Simulation summary

Q: What does r2SCAN+U shifted to the HSE06 gap give for NaCoRhF6 (space group P312)?
A: The n(E ⊥ c) at 589 nm is 1.61 and the refractive index along the c axis at 589 nm is 1.54.

Q: What does r2SCAN+rVV10 shifted to the HSE06 gap give for TlCuPu2Se4 (space group Cmcm)?
A: The refractive index n along [100] at λ = 589 nm is 3.28, the refractive index for 589 nm light polarised parallel to the b-axis is 3.09 and the refractive index along the c axis at 589 nm is 2.98.

Q: What does r2SCAN+U shifted to the HSE06 gap give for Y4MgCr3O12 (space group P-1)?
A: The n(589 nm) at 24° from c is 2.06, the refractive index at 589 nm for light polarized at 10° to a is 2.22 and the refractive index at 589 nm for light polarized at 23° to b is 2.27.

Q: What does r2SCAN shifted to the HSE06 gap give for Ba8Bi4O17 (space group Cm)?
A: The refractive index for 589 nm light polarised parallel to the b-axis is 2.34, the n(589 nm) at 16° from c is 2.56 and the refractive index at 589 nm for light polarized at 33° to a is 2.54.

Task: estimate the r2SCAN shifted to the HSE06 gap result for SrCuScSe2S (space group Cmcm).
Answer: refractive index n along [100] at λ = 589 nm 3.07, refractive index for 589 nm light polarised parallel to the b-axis 2.86 and refractive index along the c axis at 589 nm 2.97

Task: estimate the r2SCAN shifted to the HSE06 gap result for aluminum monoxycarbide (Al2CO) (space group I-42d).
Answer: n(E ⊥ c) at 589 nm 2.31 and refractive index along the c axis at 589 nm 2.27
When Al2CO (hexagonal, P63mc) is measured, the refractive index is 2.11 (at 589 nm, in the basal plane) and the refractive index is 2.16 (at 589 nm, along c).

Task: estimate the r2SCAN shifted to the HSE06 gap result for lanthanum orthoantimonate (LaSbO4) (space group P2_1/c).
Answer: refractive index n along [100] at λ = 589 nm 1.98, refractive index along c* at a wavelength of 589 nm 2.02 and refractive index for 589 nm light polarised parallel to the b-axis 2.03

Task: estimate the r2SCAN shifted to the HSE06 gap result for Ta2Rh2InSb (space group I-42d).
Answer: n(E ⊥ c) at 589 nm 5.56 and refractive index along the c axis at 589 nm 5.65

Task: estimate the r2SCAN+rVV10 shifted to the HSE06 gap result for RbYSe2 (space group R-3m).
Answer: n(E ⊥ c) at 589 nm 2.42 and refractive index along the c axis at 589 nm 2.29

Q: What does r2SCAN+U shifted to the HSE06 gap give for nickel chromite (NiCr2O4) (space group Ima2)?
A: The refractive index n along [100] at λ = 589 nm is 2.21, the refractive index for 589 nm light polarised parallel to the b-axis is 2.18 and the refractive index along the c axis at 589 nm is 2.19.

Task: estimate the r2SCAN shifted to the HSE06 gap result for CeCdPN (space group R-3m).
Answer: n(E ⊥ c) at 589 nm 4.53 and refractive index along the c axis at 589 nm 5.16

Q: What does r2SCAN shifted to the HSE06 gap give for Ca2PuZrN4 (space group P2/m)?
A: The refractive index for 589 nm light polarised parallel to the b-axis is 2.84, the index of refraction for 589 nm light polarized perpendicular to the bc-plane is 2.90 and the refractive index along the c axis at 589 nm is 2.85.

Task: estimate the r2SCAN shifted to the HSE06 gap result for Li3TbBi2S6 (space group C2/m).
Answer: refractive index along c* at a wavelength of 589 nm 2.92, refractive index n along [100] at λ = 589 nm 3.11 and refractive index for 589 nm light polarised parallel to the b-axis 3.12

Task: estimate the r2SCAN+rVV10 shifted to the HSE06 gap result for Na3Ce2PuTe6 (space group C2/m).
Answer: refractive index along c* at a wavelength of 589 nm 2.43, refractive index for 589 nm light polarised parallel to the b-axis 2.69 and refractive index n along [100] at λ = 589 nm 2.78

Task: estimate the r2SCAN+rVV10 shifted to the HSE06 gap result for CrPS3 (space group Pnma).
Answer: refractive index n along [100] at λ = 589 nm 3.25, refractive index for 589 nm light polarised parallel to the b-axis 3.49 and refractive index along the c axis at 589 nm 3.15

Task: estimate the r2SCAN+U shifted to the HSE06 gap result for thulium manganite (TmMnO3) (space group P6_3cm).
Answer: n(E ⊥ c) at 589 nm 2.15 and refractive index along the c axis at 589 nm 2.21